Calculated properties

Within LDA (VWN), CuZn2Ge (Pmm2, No. 25) is found to have a density of states within about 0.2 eV of the Fermi level of 0.297 states/eV per atom and a mean Fermi velocity of 9.350 10⁵ m/s.
Within PET-OMat-S (machine-learned potential), WMo5 (C2/m) (remark: without LO-TO splitting) is found to have a top optical phonon of 251 cm-1.
Cs2Be2Br5Cl (Cm, No. 8) was studied in PBEsol+D3(BJ) (remark: doubtful: it includes the strain energy of another functional's geometry), where its energy of formation equals -1.66 eV/atom.
Within MS-PBEl, PdPtTe2 (Pmmm, No. 47) is found to have a density of states within about 0.2 eV of the Fermi level of 0.135 states/eV per atom.
Au2Al (Fm-3m) was studied in DFT (PBEsol) (remark: without LO-TO splitting), where its top optical phonon equals 282 cm-1.
Within BEEF-vdW, TiTaS (P4/nmm) is found to have a volume of 17.4 Å³/atom.
ScAlWO6 (P312, No. 149) was studied in DFT (PBEsol), where its elastic constant C13 equals 115.0 GPa, its elastic constant C33 equals 231.9 GPa, its elastic constant C44 equals 88.74 GPa, its Poisson's ratio (Hill average) equals 0.287, its longitudinal speed of sound in a polycrystal equals 7.088 km/s and its transverse speed of sound in a polycrystal equals 3.876 km/s.
Within HSE06 hybrid DFT, Cs2CdS2 (Ibam, No. 72) is found to have a lattice constant a of 7.489 Å, a lattice constant b of 13.96 Å, a lattice constant c of 6.788 Å, a density of 4.139 g/cm³, a mean distance to the nearest neighbour of 2.972 Å and a mean distance from S to its 2 nearest neighbours of 2.586 Å.
Mg2SiO4 (Cmc21) (+2.4% biaxial strain in the (001) plane, other dimensions held) was studied in DFT (PBEsol), where its static permittivity equals 21.8. In the lab, unstrained Mg2SiO4 (forsterite, Pnma) shows a static permittivity of 6.3 (at 1 MHz).
Within MACE-MPA-0+D3(BJ) (machine-learned potential), Bi2Se2IBr (Pm, No. 6) (uniaxial strain ε = +1.6% along [001]) is found to have a volume of 33.2 Å³/atom.
Within r2SCAN meta-GGA, In2STeSe (Cc, No. 9) is found to have a static permittivity of 11.7.
ScAu2Ga (Fm-3m) was studied in DFT (PBEsol) (remark: without LO-TO splitting), where its top optical phonon equals 202 cm-1.
Within CHGNet 0.3.0 (machine-learned potential), SrLu2S2H4 (I4/mmm, No. 139) (uniaxial strain ε = +0.5% along [100]) is found to have a lowest optical phonon at the zone centre (negative if imaginary) of -135.3 cm⁻¹.
BeCd5Se2Te4 (P3m1, No. 156) was studied in DFT (PBEsol), where its volume equals 30.0 Å³/atom.
BaIrRhC2 (I-4m2, No. 119) was studied in DFT (PBEsol) (remark: without LO-TO splitting), where its top optical phonon equals 599 cm-1.
TlGa3O4Cl4 (Fmm2) was studied in r2SCAN+D3(BJ), where its calculated band gap equals 2.84 eV.
Within DFT (PBEsol), SrCa2In3Bi6 (C2/m, No. 12) is found to have a density of states within about 0.4 eV of the Fermi level of 0.449 states/eV per atom, a highest zone-centre vibration of the computed cell of 155.3 cm⁻¹ and an energy of mixing from SrInBi2 and CaInBi2 in the P4/mmm structure of 0.898 meV/atom.
BaCu2In (R-3m) (on the lattice of BaPt2In) was studied in r2SCAN meta-GGA (remark: doubtful), where its Drude plasma energy (along c) equals 2.294 eV and its resistivity times mean free path, ρλ (along c) equals 38.01 10⁻¹⁶ Ω m².
SrGa4 (I4/mmm, No. 139) was studied in rev-vdW-DF2, where its calculated band gap equals 0.00 eV.
Within r2SCAN meta-GGA, Hf2V3Ni (R-3m, No. 166) is found to have a density of 10.15 g/cm³, a mean distance to the nearest neighbour of 2.666 Å, a lattice constant a of 5.019 Å, a lattice constant c of 12.80 Å and a mean distance from the Hf site to its 16 nearest neighbours of 3.016 Å.
Within DFT (PBEsol), CuScS2 (I-42d, No. 122) is found to have a static permittivity of 11.5.
Within rVV10, Pb2Sc2STe4 (R3m, No. 160) is found to have an energy of formation of -0.80 eV/atom.
Nb5Ga (P2/m, No. 10) (uniaxial strain ε = -1.5% along [100]) was studied in MACE-MPA-0 (machine-learned potential) (remark: without LO-TO splitting), where its top optical phonon equals 231 cm-1.
Within r2SCAN+D3(BJ), SnBiTe3 (R-3, No. 148) is found to have a volume of 35.8 Å³/atom.